First-principles data

gas-phase silyl group transfer between Rh(CH₂CHCH₂)₃ and SiHCl₃ producing Rh(CH₂CHCH₂)₂(SiCl₃) and CH₃CHCH₂; r2SCAN-D4//ωB97X-D3(BJ) (remark: not checked against measurements); singlet TS enthalpy relative to isolated reactants (T = 298 K) 24.6 kJ/mol
gas-phase abstraction Ni(EtCp)2 + OH → Ni(cyclo[C(CHCH3)CHCHCHCH])(EtCp) + H2O; PW6B95-D3(BJ)//ωB97X-D3(BJ) (remark: the same calculation in ωB97M-V missed its lab check on activation energies); activation enthalpy at 298 K relative to the separated reactants on the doublet surface -27.1 kJ/mol
gas-phase reaction Ru(EtCp)2 + SiH(NH2)3 → RuH(EtCp) + Si(NH2)3(cyclo[C(CH2CH3)CHCHCHCH]), second reactant: a molecular model of a hydride on nitride; surface modeled: silicon nitride; PW6B95-D3(BJ)//ωB97X-D3(BJ) (remark: not checked against measurements; the saddle lies below the separated products; another of the model's groups binds in the highest saddle, which may lie too low); singlet TS enthalpy relative to isolated reactants (T = 298 K) 209.9 kJ/mol
gas-phase reaction SiH3(OiPr) → SiH3(OH) + propene; PBE0-D3(BJ) (remark: not checked against measurements); single-step enthalpy barrier at 298 K 241.4 kJ/mol; ΔS‡ (298 K, 1 bar), one step 5 J/(mol K)
gas-phase reaction Si(iPr)(NMe2)3 → SiH(NMe2)3 + propene; ωB97M(2)//PBE0-D3(BJ) (remark: not checked against measurements); single-step enthalpy barrier at 298 K 359.1 kJ/mol
gas-phase abstraction Hf(N(CH3)2)4 + H → Hf(CH3NCH2)(N(CH3)2)3 + H2; PW6B95-D3(BJ)//ωB97X-D3(BJ) (remark: the same calculation in ωB97M-V missed its lab check on activation energies); activation enthalpy at 298 K relative to the separated reactants on the doublet surface -1.2 kJ/mol
gas-phase reaction Rh(C5Me5)(cod) + NH3 → Rh(NH2)(cod) + C5Me5H, cod: 1,5-cyclooctadiene; r2SCAN-D4//PBE0-D3(BJ) (remark: not checked against measurements; the saddle lies below the separated products; the barrier from the reactants' complex may be much higher); ΔH^‡ at 298 K for one step, referenced to isolated reactants 154.7 kJ/mol
gas-phase reaction Al(iPr-amd)(CH3)2 → Al(CH3)3 + CH3CH(CH3)NCNCH(CH3)CH3, iPr-amd: N,N'-diisopropylacetamidinate; optB88-vdW//PBE0-D3(BJ) (remark: the same calculation in ωB97M-V missed its lab check on main-group barriers; the saddle lies below the separated products; a bond opens before this saddle, over an unknown barrier); single-step activation enthalpy at 298 K 222.4 kJ/mol
the gas-phase protolysis SiH2Cl2 + (CH3)2NNH2 → SiH2ClNHN(CH3)2 + HCl; ωB97M-V//ωB97X-D3(BJ) (remark: this method missed its lab check on activation energies); singlet TS enthalpy relative to isolated reactants (T = 298 K) 30.4 kJ/mol
gas-phase reaction Si(NEtMe)4 + NH3 → Si(NH2)(NEtMe)3 + HNEtMe; r2SCAN-D4//PBE0-D3(BJ) (remark: not checked against measurements; the barrier from the reactants' complex may be much higher); ΔH^‡ at 298 K for one step, referenced to isolated reactants 154.3 kJ/mol
gas-phase reaction TiCp2Me2 + H2 → TiCpHMe2 + CpH; r2SCAN-D4//PBE0-D3(BJ) (remark: not checked against measurements); ΔH^‡ at 298 K for one step, referenced to isolated reactants 199.3 kJ/mol
gas-phase protolysis Rh(acac)(cod) + HI → Rh(cod)I + Hacac, Hacac: acetylacetone (enol), acac: acetylacetonate, cod: 1,5-cyclooctadiene; r2SCAN-D4//ωB97X-D3(BJ) (remark: the same calculation in ωB97M-V missed its lab check on activation energies; the saddle lies below the separated products); singlet TS enthalpy relative to isolated reactants (T = 298 K) 3.0 kJ/mol
gas-phase reaction Te(OiPr)2 → TeH(OiPr) + Me2CO; r2SCAN-D4//PBE0-D3(BJ) (remark: not checked against measurements); single-step enthalpy barrier at 298 K 160.9 kJ/mol
the gas-phase reaction As(NMe2)3 + HF → AsF(NMe2)2 + HNMe2; PBE0-D3(BJ) (remark: not checked against measurements; the reactants first form a complex; the barrier from the reactants' complex may be much higher); ΔH^‡ at 298 K for one step, referenced to isolated reactants -1.2 kJ/mol; S(TS) − ΣS(separated reactants) at 298 K and 1 bar, one step -146 J/(mol K)
bimolecular gas-phase addition step CH₃OH + MoOF₄ → Mo(CH₃O)(OH)F₄; PBE0-D3(BJ)//ωB97X-D3(BJ) (ωB97X-V for some structures) (remark: not checked against measurements); singlet TS enthalpy relative to isolated reactants (T = 298 K) 72.6 kJ/mol
gas-phase reaction InBr3 + H2S → InBr2(SH) + HBr; PBE0-D3(BJ) (remark: not checked against measurements; the saddle lies below the separated products; the barrier from the reactants' complex may be much higher); ΔH^‡ at 298 K for one step, referenced to isolated reactants 4.5 kJ/mol; S(TS) − ΣS(separated reactants) at 298 K and 1 bar, one step -143 J/(mol K)
gas-phase ligand-exchange reaction SnCl₄ + Zn(C₂H₅)₂ → Sn(C₂H₅)Cl₃ + Zn(C₂H₅)Cl; r2SCAN-D4//ωB97X-D3(BJ) (remark: not checked against measurements); singlet TS enthalpy relative to isolated reactants (T = 298 K) 1.1 kJ/mol
gas-phase reaction ZnCl(NHMe) → ZnHCl + HN=CH2; r2SCAN-D4//PBE0-D3(BJ) (remark: not checked against measurements); single-step enthalpy barrier at 298 K 170.6 kJ/mol
the gas-phase protolysis Zn(C2H5)2 + HCl → Zn(C2H5)Cl + C2H6; CCSD(T)//ωB97X-D3(BJ) (remark: the same calculation in ωB97M-V missed its lab check on activation energies; its basis overbinds saddles with such heavy atoms, so the barrier is probably too low); singlet TS enthalpy relative to isolated reactants (T = 298 K) 22.5 kJ/mol
gas-phase reaction Ba(NEt2)2 → BaH(NEt2) + EtN=CHMe; ωB97M(2)//PBE0-D3(BJ) (remark: not checked against measurements; the saddle lies below the separated products); single-step enthalpy barrier at 298 K 87.8 kJ/mol
gas-phase reaction SiMe3(NC4H8) + NH3 → SiMe3(NH2) + pyrrolidine, NC4H8: pyrrolidino; ωB97M-V//PBE0-D3(BJ) (remark: not checked against measurements; the barrier from the reactants' complex may be much higher); ΔH^‡ at 298 K for one step, referenced to isolated reactants 131.2 kJ/mol; activation Gibbs energy ΔG‡ at 298 K and 1 bar for a single step, with separated reactants as the zero of energy 181 kJ/mol; activation Gibbs energy ΔG‡ at 500 K and 1 bar for a single step, with separated reactants as the zero of energy 214 kJ/mol; activation Gibbs energy ΔG‡ at 700 K and 1 bar for a single step, with separated reactants as the zero of energy 246 kJ/mol
gas-phase silyl group transfer between SiHCl₃ and Si₂H₆ producing SiH₃SiHCl₂ and SiH₃Cl; ωB97M-V//ωB97X-D3(BJ) (remark: not checked against measurements); singlet TS enthalpy relative to isolated reactants (T = 298 K) 241.7 kJ/mol
the gas-phase reaction Ti(vinyl)(OMe)3 → TiH(OMe)3 + C2H2; CCSD(T)//PBE0-D3(BJ) (remark: not checked against measurements); single-step enthalpy barrier at 298 K 200.6 kJ/mol
gas-phase reaction MoOCl4 + C6H5OH → Mo(OC6H5)(OH)Cl4, second reactant: a molecular model of a phenolic hydroxyl; surface modeled: an oxidised carbon mask, or a resist; PW6B95-D3(BJ)//ωB97X-D3(BJ) (remark: not checked against measurements); singlet TS enthalpy relative to isolated reactants (T = 298 K) 92.7 kJ/mol